Computed values

* Al2AsSb (P-4m2), neutral Sb vacancy, 32-atom cell: PBEsol average nearest-neighbor outward relaxation at the defect site -0.471 Å, displacement d_max of the most displaced host atom 0.660 Å
* ordered Ga₀.₆Al₀.₄As (Imm2), (100)-oriented surface, 4.1 Å thick film: PBE0@PBE electron affinity (EA) 3.10 eV
* silicon dioxide, (001)-oriented film, around 7 angstroms thick, outermost oxygen swapped out for sulfur: HSE06@PBE IP 7.90 eV
* W₂MoS₆O₃ (Cmmm): PBE DOS near EF (about ±0.4 eV) 0.337 states/eV per atom
* AgSbBr₄ (P2/m), freestanding sheet, 3-layer slab: PBE+D3(BJ) hole effective mass mh* harmonically averaged over directions 1.480 m_0
* CoNiSi₄ (R-3m), (11-20)-oriented surface, 5.7 Å thick film: PBE workfunction 4.96 eV
* defect chalcopyrite cadmium gallium selenide, neutral Ga on the Cd site, (001) biaxial strain ε = +3%, 35-atom cell, relative to the pure elements: PBEsol defect formation enthalpy ΔHf 0.97 eV
* silicon phosphide, neutral P vacancy (site 1 of 3) in a sheet, Si-rich limit, 36-atom supercell: LDA (remark: doubtful: it includes the strain energy of another functional's geometry) defect formation enthalpy ΔHf 2.70 eV
* ZrGeSi₄N₈ (Pm): GFN1-xTB (tight binding) (remark: doubtful: it relaxed to a cell whose proportions differ from the given one's by over 8%) polycrystalline longitudinal sound velocity 7.049 km/s, speed of sound (shear waves, polycrystal) 3.368 km/s, Debye temperature (elastic) 497.2 K
* B1 zirconium mononitride: PBE DOS near EF (about ±0.2 eV) 0.323 states/eV per atom, mean Fermi velocity ⟨vF⟩ 10.45 10⁵ m/s
* NiZnSn₈ (C222), (100)-oriented surface, 12.9 Å thick film: PBE DOS near EF (about ±0.2 eV) 0.508 states/eV per atom
* ordered HgSe₀.₅Te₀.₅ (R3m), (11-20)-oriented surface, 6.9 Å thick film: r2SCAN mean NN distance 2.680 Å, height difference between the highest and lowest nuclei in the film 5.066 Å, shortest interatomic distance d_min 2.613 Å
* AgTe₂Se (I4/mmm): PBE volume per atom 26.2 Å³ per atom
* Cs₂SiAs₂ (Ibam): PBEsol E_f -0.49 eV per atom
* Zr₃Se₂S₄, freestanding sheet: HSE06@PBE IP 6.67 eV
* InGaAl2O6 (Cm): PBEsol E_f -2.29 eV per atom
* ordered Ga₀.₅Al₀.₅N (R3m): HSEsol theoretical E_gap 3.95 eV
* AlBN₂, C substitutional on N (next to 2 B) in a sheet, substituted fraction x = 1/16: HSE06 electron affinity (EA) 3.52 eV
* Pb, (0001) film, about 15 Å thick, with Cd for the outermost Pb: PBE mean NN distance 3.456 Å, out-of-plane distance between the outermost atoms 11.47 Å, nearest-neighbour separation between a substitutional atom and the host film 3.443 Å
* Ga4Se3S, sheet: PBE+D3 theoretical width of the largest electronic gap close to EF 2.041 eV, theoretical occupied-unoccupied gap 2.041 eV
* ZrSeTe (P3m1), freestanding sheet, 3-layer slab: PBE+D3(BJ) (remark: doubtful) workfunction 4.87 eV
* B3N2P (R32), C substituting for N (site 2 of 2), 1 in 12: PBE+D3 (remark: doubtful: the moment doesn't fit the electron count, so bands are partly filled on this k-mesh) theoretical width of the largest electronic gap close to EF 0.596 eV, theoretical occupied-unoccupied gap 0.000 eV
* IrSn₄ (Ccce): RPBE (remark: doubtful) DOS near EF (about ±0.2 eV) 0.429 states/eV per atom
* TaW₂Mo₂N₅ (P-6m2): PET-OMat-S (machine-learned potential) elastic constant C44 94.88 GPa
* calcium zirconium oxide (P3m1), (11-20)-oriented surface, 5.3 Å thick film: PBEsol IP 5.11 eV
* Ga₂ScAlP₄ (I2₁2₁2₁): PET-MAD-S 1.6 (machine-learned potential) volume per atom 21.8 Å³ per atom
* ZrSiO (P4/nmm), neutral Si vacancy, pure-element reservoirs, 24-atom supercell: optB88-vdW (remark: doubtful: it includes the strain energy of another functional's geometry) defect formation enthalpy ΔHf 0.56 eV
* Sn3Si3Ge10 (Imm2): PET-OMat-S (machine-learned potential) volume per atom 25.4 Å³ per atom
* zinc-blende Sn₀.₅Ge₀.₅, In substitutional on Sn, 12.5% In doping: LDA length of lattice vector a 6.052 Å, average nearest-neighbor distance at the 4-coordinate dopant site 2.585 Å, relative change in volume per atom -0.286 %
* NbS2, sheet: r2SCAN workfunction 6.23 eV
* yttrium monobromide (P-3m1): r2SCAN+SOC (remark: doubtful: it includes the strain energy of another functional's geometry) E_f -1.44 eV per atom
* GeSi11 (P1), As substituting for Si (site 4 of 6), 1 in 33: PET-MAD-S 1.6 (machine-learned potential) substitution energy 0.10 eV